Simulation summary

- 2H-AlN, P_Al center, charge -3, spin 1/2, about C1 symmetry, nucleus: Al with 4 N at 1.82 to 1.89 Å, 3.13 Å from the atom with the most spin: PBEsol on HSE06 geometries (remark: this charge is never the stable one; the isotropic part lacks core polarization) isotropic ²⁷Al hyperfine coupling a 46.2 MHz, axial ²⁷Al hyperfine coupling b (A∥ = a + 2b) 2.52 MHz
- sapphire (Al₂O₃), nearest-neighbor C_Al–Oᵢ pair, charge 0, spin 1/2, about C1 symmetry, nucleus: Al with 6 O at 1.82 to 2.05 Å, 1.82 Å from the atom with the most spin: DFT-HSE06 (remark: this charge is never the stable one; the isotropic part lacks core polarization) isotropic ²⁷Al hyperfine coupling a -15.4 MHz, axial ²⁷Al hyperfine coupling b (A∥ = a + 2b) 0.94 MHz